BaRh2SnGe (space group I4mm) / r2SCAN meta-GGA / K_0: 63 GPa
NdY3S6 (space group P2_1/m, #11) / r2SCAN meta-GGA / K_0: 76 GPa
Cs2AgNbS4 (space group Fddd, #70) / r²SCAN+rVV10 / K_0: 19 GPa
Ta3Nb4W (space group P4/mmm, #123) / r2SCAN meta-GGA / K_0: 201 GPa
Tb2Ni2In (space group Cmmm, #65) / r2SCAN meta-GGA / K_0: 84 GPa
NaLiPuCl6 (space group P-31c, #163) / r²SCAN+rVV10 / K_0: 22 GPa
NdCuAl3 (space group I4mm, #107) / r2SCAN meta-GGA / K_0: 91 GPa
Mg2Pd9Pt (space group P4/mmm, #123) / r2SCAN meta-GGA / K_0: 163 GPa
LaScZn17 (space group R3m, #160) / r2SCAN meta-GGA / K_0: 92 GPa
CaNi2O4 (space group C2/c) / r²SCAN+U / K_0: 114 GPa
MgFe2Rh3 (space group P4/mmm, #123) / r2SCAN meta-GGA / K_0: 177 GPa
SrY2CrN4 (space group Cmcm, #63) / r2SCAN meta-GGA / K_0: 136 GPa